Simulation summary

[DFT (PBEsol)] intermetallic NbRuRhCu (P4mm): heat of formation = -0.2 eV per atom
[r2SCAN meta-GGA] intermetallic Ti3Ta3Al2 (R32): mean atomic volume = 17 Å³/atom